DFT results

We ran DFT-r2SCAN on an extra Ag atom in amorphous Na2Si2O5 (charge 0, mean over cells) (remark: a learned potential made the glass) and found that its QTAIM charge of Ag at the transition state of migration is 0.23 e, its net spin moment at the transition state of migration is 1 Bohr magnetons, its nearest-neighbor distance of Ag at the transition state of migration is 2.20 Å and its glass strain energy at the top of the migration barrier is 1.08 eV. We ran DFT-r2SCAN on silver incorporated on the aluminum sublattice in Al2Cu (space group I4/mcm, No. 140) and found that its QTAIM atomic charge q(Ag) is -0.60 e, its local magnetic moment on Ag is 0.0 Bohr magnetons, its relaxation volume ΔV_rel is 1.9 Å^3, its nearest Ag–Cu separation is 2.67 Å and its nearest Ag–Al separation is 2.68 Å. We ran r2SCAN+rVV10 on Ag adatom on a free-standing GaSe monolayer containing a single top-layer Se vacancy (where the adatom comes to rest after approaching the upper face) and found that its electrons lost by Ag according to Bader charge analysis is -0.21 e, its Hirshfeld spin moment of Ag is 0.20 Bohr magnetons, its net spin moment is 1 Bohr magnetons and its closest Ag–Ga distance is 2.51 Å. When vacancy-mediated migration of silver in CoSi2 (space group Fm-3m, No. 225) (Co-site substitutional–vacancy pair, vacancy also on the Co site) is calculated with DFT-r2SCAN, the QTAIM (Bader) net atomic charge of Ag at the saddle point is -0.73 e, the m_Ag at the TS is 0.0 Bohr magnetons, the relaxation volume at the saddle point is 12.3 Å^3, the d_min(Ag-Si) at the TS is 2.46 Å and the d_min(Ag-Co) at the TS is 2.74 Å. When vacancy-mediated migration of silver in WSi2 (space group I4/mmm, No. 139) (Si-site substitutional–vacancy pair, vacancy also on the Si site) is calculated with DFT-r2SCAN, the Bader charge of Ag in the lowest-energy configuration is -0.32 e, the Ag magnetic moment in the lowest-energy configuration is 0.0 Bohr magnetons, the relaxation volume Ω_rel of the lowest-energy state is 4.9 Å^3, the closest Ag-Si contact in the lowest-energy structure is 2.52 Å and the closest Ag-W contact in the lowest-energy structure is 2.68 Å.